Task: estimate the PBE+D3(BJ) result for In<sub>3</sub>GaSe<sub>4</sub> (space group P3m1) (+2% strain applied along the [11-20] axis) (remark: doubtful: the gap is so narrow that the bands may be inverted).
Answer: hole eff. mass (directional harmonic avg.) 0.089 mₑ

Task: estimate the MACE-MPA-0 (machine-learned potential) result for FeSi-type RuSi (space group P213).
Answer: bulk modulus B 195 GPa

Experiment gives CoAl (β, Pm-3m) at ambient pressure a = 2.854 Å. Experiment gives CoAl (B2, Pm-3m) at ambient pressure a density of 6.14 g/cm³ (from lattice parameters).
Q: What does PBE give for CsCl-type CoAl (under an applied pressure of 15 GPa)?
A: The lattice constant a is 2.784 angstrom, the volumetric mass density is 6.613 g/cm^3, the average distance from each atom to its closest neighbor is 2.411 angstrom, the shortest Co–X distance (X in the first shell) is 2.411 angstrom, the longest Co–X distance (X = first-shell neighbor) is 2.411 angstrom and the dilatation ΔV/V is -6.924 %.

Q: What does RPBE give for a 2D sheet of NbSnS<sub>4</sub> (+0.75% in-plane uniaxial strain perpendicular to the shortest lattice vector)?
A: The electron work function is 5.60 eV.

Task: estimate the LDA result for Ru<sub>2</sub>Ge<sub>3</sub> (space group I4/mmm) (remark: doubtful: it includes the strain energy of another functional's geometry).
Answer: ΔE<sub>f</sub> -0.05 eV atom⁻¹

Task: estimate the PBEsol result for TaTiRu<sub>2</sub>Rh<sub>2</sub>Co<sub>2</sub> (space group Pmmm) (biaxially strained by -2.4% in the (001) plane).
Answer: V/N 12.9 Å3/atom

Experiment gives HfO2 (phase not stated) a smallest direct gap of 5.9 eV.
Q: What does r2SCAN give for cubic HfO2 (space group Fm-3m)?
A: The calculated smallest direct gap is 4.303 eV.

Q: What does PBE give for VSbO<sub>2</sub>Se<sub>2</sub> (space group Cmmm) (remark: doubtful: the average over energy may be far from the value at the Fermi level itself, and can even change the other way)?
A: The N(E) within ~0.4 eV of E<sub>F</sub> is 0.523 states/eV per atom.

Task: estimate the LDA result for pyrochlore Y<sub>2</sub>Hf<sub>2</sub>O<sub>7</sub> (space group Fd-3m).
Answer: calculated smallest direct gap 2.957 eV

Task: estimate the rSCAN result for TiHf<sub>2</sub>NbO<sub>8</sub> (space group Cmm2) (remark: doubtful: it includes the strain energy of another functional's geometry).
Answer: ΔE<sub>f</sub> -3.43 eV atom⁻¹

Q: What does PBEsol give for Ta<sub>2</sub>TiC<sub>2</sub>Si (space group I4mm)?
A: The volumetric mass density is 9.553 g/cm^3, the average distance from each atom to its closest neighbor is 2.221 angstrom, the lattice constant a is 3.009 angstrom, the c-axis lattice parameter is 17.74 angstrom and the average of the 5 shortest interatomic distances from the Ti site is 2.145 angstrom.

In experiments on unstrained SrAg2Si2 (ThCr2Si2 type, I4/mmm), a = 4.38, c = 10.48 Å (X-ray diffraction) and the density is 5.94 g/cm³ (X-ray density, X-ray diffraction).
Q: What does PBEsol give for SrAg2Si2 (space group I4/mmm) (+2% biaxial strain in the (001) plane)?
A: The lattice constant a is 4.427 angstrom, the c-axis lattice parameter is 10.19 angstrom, the volumetric mass density is 5.979 g/cm^3, the average distance from each atom to its closest neighbor is 2.646 angstrom, the shortest Sr–X distance (X in the first shell) is 3.341 angstrom and the longest Sr–X distance (X = first-shell neighbor) is 3.375 angstrom.

Task: estimate the PBE result for ZrTaW4N6 (space group P3m1).
Answer: N(E) within ~0.4 eV of E<sub>F</sub> 0.423 states/eV per atom

Q: What does PW91 give for Sn<sub>2</sub>PbSi (space group P-4m2)?
A: The min. optical phonon freq. at Γ (imag. as negative) is 34.09 cm⁻¹.

Q: What does r2SCAN give for LaYSc<sub>2</sub>O<sub>6</sub> (space group P4/mmm)?
A: The hole eff. mass (directional harmonic avg.) is 0.717 mₑ.

Q: What does LDA give for a 2D sheet of GeSe?
A: The calculated band gap is 0.81 eV.